First-principles data

Compound & Symmetry & System & Functional & Remark & Result \\
\hline
ScCuHf$_{2}$N$_{4}$ & Cmcm, orthorhombic & - & PET-OMat-S (machine-learned potential) & - & incompressibility 186 GPa \\
AgAu3Sb & C2/c & - & GGA-PBEsol & - & density of states N(E) averaged over approximately E$_{F}$ ± 0.2 eV 0.366 states/eV per atom; arithmetic mean of the Voigt and Reuss shear moduli 15.42 GPa; modulus of elasticity (Hill average) 44.49 GPa; ν$_{H}$ 0.442; longitudinal wave velocity of the polycrystalline aggregate 3.171 km s⁻¹; polycrystalline transverse sound velocity 1.019 km s⁻¹ \\
rocksalt neptunium monotelluride & - & - & LDA+SOC & - & density of states N(E) averaged over approximately E$_{F}$ ± 0.2 eV 3.551 states/eV per atom; largest atomic spin magnetic moment 3.321 μB; max. abs. orbital moment on a single atom 3.417 μB \\
ScZr$_{2}$As & Cmcm, orthorhombic & - & MACE-MPA-0 (machine-learned potential) & - & lowest ω$_{opt}$(Γ) (< 0 if imaginary) 88.14 cm^-1 \\
NaBaVF$_{6}$ & P312, trigonal & -0.5% equibiaxial strain in (0001) & r²SCAN & - & computed VBM–CBM gap 1.13 eV \\
CoAu$_{6}$Al & P4/mmm, tetragonal & - & GGA-PBEsol & not the ground state; doubtful & formation energy 0.00 eV per atom \\
Sn$_{3}$SeTe$_{2}$ & P$\bar{3}$m1, trigonal & +0.5% uniaxial deformation along [0001] & r²SCAN & without LO-TO splitting & highest Γ-point phonon frequency 140 cm^-1 \\
Hf$_{2}$MnNi$_{3}$ & R$\bar{3}$m, rhombohedral & parallel spins & SCAN+rVV10 & - & density of states N(E) averaged over approximately E$_{F}$ ± 0.4 eV 0.707 states/eV per atom; DOS spin polarization near E$_{F}$ -25.53 %; largest atomic spin magnetic moment 2.962 μB \\
TiTaNiSi5 & P4/mmm & - & SevenNet-0 (machine-learned potential) & - & lowest ω$_{opt}$(Γ) (< 0 if imaginary) -87.29 cm^-1 \\
MgNi$_{5}$Sn & P4/mmm, tetragonal & - & BLYP & - & V/N 14.5 Å³ per atom \\
Nb$_{6}$GaCo & Pm$\bar{3}$, cubic & - & SCAN & - & density of states N(E) averaged over approximately E$_{F}$ ± 0.2 eV 0.954 states/eV per atom; DOS spin polarization near E$_{F}$ 32.35 %; largest atomic spin magnetic moment 1.309 μB \\
Cr$_{3}$Ir$_{7}$ & C2/m, monoclinic & - & MACE-MPA-0 (machine-learned potential) & - & formation energy -0.19 eV per atom \\